- NaAgPtBr₆ (P312): GGA-PBEsol formation energy -0.68 eV per atom
- PbBi₂S₄ (R3̄m): r2SCAN+rVV10 lowest optical phonon at the zone centre (negative if imaginary) 31.08 cm⁻¹
- NaIn₂GaI₄ (P2/m), +1.5% [001] uniaxial strain: r²SCAN computed band gap 1.56 eV
- Ba4Ge2SeS7 (P1): PET-OMat-S (machine-learned potential) formation energy -1.45 eV per atom
- Nb₂AlSiGe (Imm2): optPBE-vdW formation energy -0.26 eV per atom
- Mg₂Rh₃In (Cmmm), -2.25% [100] uniaxial strain: LDA volume 14.8 Å³ per atom
- Sc₃In₃SnGe₂Al₃ (P1̄): PET-OMat-S (machine-learned potential) volume 20.4 Å³ per atom
- CaAg₃Zn₂ (Cmmm): GGA-PBEsol longitudinal speed of sound in a polycrystal 4.107 km/s, transverse speed of sound in a polycrystal 2.090 km/s, elastic Debye temperature 263.1 K
- Ga₄AlPN₃Sb (Cm): HSE (remark: doubtful: the cell and its end members may not have kept one structure) energy of mixing from Ga4AlP4Sb and Ga4AlN4Sb in the Imm2 structure 99.09 meV/atom
- Cs₃FCl₂ (P3̄m1): r²SCAN (remark: doubtful: two programs disagree under PBEsol; without LO-TO splitting) highest zone-center phonon 174 cm⁻¹
- W₃Mn (Cmmm): HSE03 computed band gap 0.00 eV
- RbMgSbI6 (P312), at 6 GPa: HSE volume 35.5 Å³ per atom